the RPA on the rivals' mixture (on r2SCAN's orbitals) gives trigonal BiGeTe3 in P-31m, no. 162 a RPA energy with respect to decomposition products of -40 meV/atom.